Compound, Symmetry, System, Method, Result
ZrScZn4, P63mc, on the lattice of ScAgZn4, PET-OMAD-S (machine-learned potential), Hill-averaged shear modulus G_H 54.12 GPa; polycrystalline Young's modulus (Hill) 140.0 GPa; elastic stiffness c11 201.1 GPa; elastic stiffness c12 80.77 GPa; elastic stiffness c13 77.16 GPa; elastic stiffness c33 154.7 GPa
RbClF, I4/mmm, -, DFT-PBEsol, Hill-averaged shear modulus G_H 9.11 GPa; polycrystalline Young's modulus (Hill) 23.98 GPa; elastic stiffness c11 33.52 GPa; elastic stiffness c12 15.66 GPa; elastic stiffness c13 10.00 GPa
Fe8Co, I4/mmm, -, PET-OMat-S (machine-learned potential), Hill-averaged shear modulus G_H 84.46 GPa; polycrystalline Young's modulus (Hill) 210.6 GPa; elastic stiffness c11 220.8 GPa; elastic stiffness c12 99.06 GPa; elastic stiffness c13 97.76 GPa; elastic stiffness c33 217.9 GPa
K2PdH6, Fm-3m, -, PET-MAD-S 1.6 (machine-learned potential), Hill-averaged shear modulus G_H 12.14 GPa; polycrystalline Young's modulus (Hill) 29.71 GPa; elastic stiffness c11 34.29 GPa; elastic stiffness c12 9.73 GPa; elastic stiffness c44 12.05 GPa; ν_H 0.224